First-principles data

Within DFT (PBEsol), the (0 1 0) monoclinic YLa5As6 surface (C2/m) (film 6.4 angstroms in thickness) is found to have a work function φ of 3.30 eV.

Within r2SCAN+rVV10, the (0 0 1) tetragonal CrNb4N5 surface (I4/m) (film 8.6 angstroms in thickness) is found to have a work function φ of 3.06 eV.